First-principles data

r2SCAN run on reduced-density amorphous InGaZnO4 (ρ = 5.53 g cm⁻³), O atom (bonded to 1 Ga and 3 Zn; 3.80 Å from the defect) at an O vacancy (charge 0; the missing O was bonded to 1 In, 1 Ga and 1 Zn; nearest metals Zn at 2.2 Å, In at 2.2 Å, Ga at 2.6 Å, Zn at 3.2 Å and Zn at 3.3 Å) (remark: such values missed their lab check; a learned potential made the glass; it may ionize in a larger cell) finished: ¹⁷O NMR quadrupolar coupling parameter C_Q = 1.50 MHz, EFG asymmetry parameter η = 0.52